First-principles data

Compound, Symmetry, System, Theory, Remark, Result
calcium monophosphide (CaP), "P-62m, No. 189", -, r2SCAN with HSE06 band edges, only lower bounds, p-type doping limit above the VBM -0.75 eV; EC − EF at the n-type dopability limit -0.08 eV
silicon(IV) sulfide (SiS₂), "P2₁/c, No. 14", "F-on-S substitution, 4e site at (0.25, 0.14, 0.49), most favorable growth conditions for the defect", r2SCAN+rVV10 with HSE06 band edges, -, formation energy ΔEf with the Fermi level at the center of the bandgap 1.73 eV